Simulation summary

r2SCAN+U predicts that Cr4FeMgO8 in Cm, monoclinic has an electron mass (at 9° from c) of 0.83 m_e, an electron mass (along b) of 0.89 m_e and an electron mass (at 9° from the normal to the bc plane) of 1.4 m_e. r²SCAN gives stillwellite-type LaGeBO5 in P31, trigonal a bulk modulus of 143 GPa.